Crystal; System; Method; Result
first transition state in the aqueous cleavage of the Si-H bond of SiH(OH)2-H by F⁻; "3 further explicit waters, etchant at 1 mol/L, associative path; at this point: Si-F forms"; ωB97M-V/SMD//B3LYP-D4; "Wiberg bond order between the central Si and the leaving H 0.86; intrinsic atomic orbital (IAO) charge on the Si center 1.39 e; IAO charge on the leaving H -0.22 e; Wiberg bond index of the forming Si–F bond 0.12"
the first transition state in the aqueous oxidation of the Si-H bond of SiH(GeH3)2-H (a cluster model of SiGe) by H2O2 with NH3; "3 further explicit waters, etchant at 1 mol/L, its parts already together, multistep oxidation; at this point: Si-O forms and H transfer"; ωB97M-V/SMD//B3LYP-D4; "Wiberg bond order between the central Si and the leaving H 0.94; intrinsic atomic orbital (IAO) charge on the Si center 0.37 e; IAO charge on the leaving H -0.14 e; Wiberg bond index of the forming Si–O bond 0.17"